DFT results

At the one-shot HSE06 on r²SCAN+rVV10 orbitals and geometries level, a freestanding ZrO2 membrane with (101) faces and 4 cation layers, derived from the polar oIII polymorph (Pca2_1) (uncapped clean surfaces, c-axis polar) (remark: this method missed its lab check; the k-mesh can miss a band edge) shows a bulk-based ionization potential (IP) of the positive polar face of 6.59 eV and an ionisation energy from the bulk band edge (polarisation's negative face) of 7.57 eV.

At the HSE06 on r²SCAN+rVV10 geometries level, a freestanding HfO2 membrane with (111) faces and 3 cation layers, derived from the polar oIII polymorph (Pca2_1) (polar along c, each face carrying 4 H2O per 45 Å² surface cell) (remark: this method missed its lab check; some molecules are loosely bound and turn easily; sensitive to the arrangement of H; the k-mesh can miss a band edge) shows a bulk-based ionization potential (IP) of the positive polar face of 6.23 eV and an ionisation energy from the bulk band edge (polarisation's negative face) of 8.78 eV.

According to r²SCAN+rVV10, a free-standing (010) slab of monoclinic (P21/c) Hf0.5Zr0.5O2 with 5 cation layers (alternating Hf/Zr atomic layers, clean surfaces) (remark: the same calculation in HSE06 missed its lab check; it may have no barrier to the lower form; only metastable; the k-mesh can miss a band edge) has an IP (bulk VBM, higher-vacuum-level side) of 8.15 eV and an ionization energy from the bulk VBM at the surface with the lower vacuum level of 7.98 eV.